{"compound": "CaPaMo2O8", "space_group": "I-4", "method": "r²SCAN+U", "Nv at 300 K [per cm³]": 6.6e+19, "separation of the two highest valence bands in the VBM spin channel [eV]": 0.14, "energy distance to the opposite-spin VBM [eV]": 2.05}